Simulation summary

Crystal; Space group; Functional; Result
Mg₄Pd₂PtAu; #166; DFT-r2SCAN; "electrons per atom (filled shells, Pd 4d) 9.7; band centre from the Fermi level (filled shells, Pd 4d) -3.06 eV; electrons per atom (filled shells, Pt 5d) 9.5; band centre from the Fermi level (filled shells, Pt 5d) -3.25 eV; electrons per atom (filled shells, Au 5d) 9.8; band centre from the Fermi level (filled shells, Au 5d) -5.28 eV"
YCuZnGe₂; #119; DFT-r2SCAN; resistivity times mean free path along worst axis 19.3 ×10⁻¹⁶ Ω m²
Y₅IrGe₂; #62; DFT-r2SCAN; "field gradient Vzz (Ge) 4.58 ×10²¹ V/m²; field gradient's asymmetry (Ge) 0.32; quadrupole coupling size (Ge) 21.7 MHz; highest NQR line (Ge) 3.59 MHz"
YCmS3; Cmcm; DFT-r2SCAN; sizes of spin moments (with spin-orbit coupling, Cm) 6.52 μB